Calculated properties

glassy InGaZnO4, O atom (bonded to 1 Ga and 2 Zn; 2.84 Å from the defect) at an O vacancy (charge 0; the missing O was bonded to 2 In, 1 Ga and 1 Zn; nearest metals In at 1.8 Å, Zn at 1.9 Å, Ga at 2.2 Å, In at 2.7 Å and Zn at 3.2 Å) by LAK on r²SCAN geometries (remark: such values missed their lab check; a learned potential made the glass) → ¹⁷O quadrupolar coupling constant C_Q 5.25 MHz